When WV$_{2}$TiO$_{10}$ (No. 31) is calculated with r2SCAN+rVV10 (remark: doubtful), the direction-averaged hole mass m$_{h}$ (harmonic mean) is 2.156 m0.
We ran r2SCAN+rVV10 on SnTiZr$_{2}$N$_{4}$Cl$_{4}$ (No. 42) (remark: doubtful) and found that its direction-averaged hole mass m$_{h}$ (harmonic mean) is 0.679 m0.
When La$_{8}$O$_{4}$SeS$_{7}$ (No. 1) is calculated with PBE+D3(BJ) (remark: doubtful), the direction-averaged hole mass m$_{h}$ (harmonic mean) is 1.371 m0.
We ran DFT (PBE) on SiGe$_{3}$N$_{4}$O$_{2}$ (No. 1) (remark: doubtful) and found that its direction-averaged hole mass m$_{h}$ (harmonic mean) is 2.646 m0.
When Lu$_{2}$O$_{3}$ (No. 167) is calculated with rVV10, the direction-averaged hole mass m$_{h}$ (harmonic mean) is 1.436 m0.
When H$_{4}$MnO$_{2}$BrCl (No. 8) is calculated with DFT (PBE) (remark: doubtful), the direction-averaged hole mass m$_{h}$ (harmonic mean) is 1.985 m0.
When Sr2GaVO6 (Fm-3m) is calculated with PBEsol+U (remark: doubtful), the direction-averaged hole mass m$_{h}$ (harmonic mean) is 1.082 m0.
We ran PBE+D3(BJ) on a free-standing 2D crystal of Sn$_{3}$S$_{2}$Se$_{4}$ (No. 146) (2 layers) and found that its direction-averaged hole mass m$_{h}$ (harmonic mean) is 0.419 m0.